First-principles data

[HSE06] InGaZnO4 (P2/m), Co on Ga's site, Ga and Zn ordered in rows, charge 0, spin 2, about Cs symmetry, nucleus: O with 1 Co at 1.98 Å and 3 In at 2.20 to 2.22 Å, 1.98 Å from the atom with the most spin: principal ¹⁷O hyperfine value (smallest in size) = -10.6 MHz, principal ¹⁷O hyperfine value (middle in size) = -13.1 MHz, principal ¹⁷O hyperfine value (largest in size) = -23.0 MHz, core-polarization part of the isotropic ¹⁷O hyperfine coupling = 3.99 MHz